Computed values

Task: estimate the optB88-vdW result for Nb3W9S17ClTe6 in #157.
Answer: density of states within about 0.4 eV of the Fermi level 0.237 states/eV per atom